## ZrTa2WC4 in I-4m2, (100) face, 11.2 Å film
r²SCAN+SOC results
work function: 3.39 eV

## Y6In2NO in Fm-3m, S-on-N substitution, 14.3% S
r²SCAN results
density of states within about 0.4 eV of the Fermi level: 0.483 states/eV per atom

## Cu3SbS4 in Pmn21, F-on-S substitution (site 3 of 3), 1 in 16
r²SCAN results
substitution energy: -1.99 eV

## In4GaAs4Sb in Imm2, neutral Ga-on-In antisite (site 1 of 4), 30-atom cell
HSE06 results
calculated gap between filled and empty levels: 0.170 eV

## U2SbN2 in P-3m1
HSE06 results
calculated band gap: 0.00 eV

## Y3Pt in Pnma, (100) face, 10.5 Å film
PBEsol results
surface energy: 1.21 J/m²

## ordered W0.625Mo0.375 in P4/mmm, neutral missing W atom (site 1 of 3), 32-atom cell
OFR2 results
density of states within about 0.4 eV of the Fermi level: 0.582 states/eV per atom

## MgTe (magnesium telluride) in R-3m, freestanding sheet, 2 layers
rVV10 results
ionization energy: 5.78 eV

## IrNi4, (100)-oriented film, about 8 Å thick ({310} on the underlying cubic axes), with Cu for the outermost Ni
HSE06 results
density of states within about 0.2 eV of the Fermi level: 0.262 states/eV per atom
spin polarisation near the Fermi level: -8.76 %
largest spin moment on one atom: 1.097 μB

## La2RuIrP2O2 in P-4m2
r²SCAN+rVV10 results
density of states within about 0.4 eV of the Fermi level: 0.161 states/eV per atom

## SrNiAs2 in C2/c, Ge substituting for As (4-fold site), 1 in 16
PBEsol results
density of states within about 0.4 eV of the Fermi level: 0.406 states/eV per atom

## Ta6AlGe in Pm-3, neutral C interstitial defect, 32-atom cell
OFR2 results
density of states within about 0.4 eV of the Fermi level: 0.899 states/eV per atom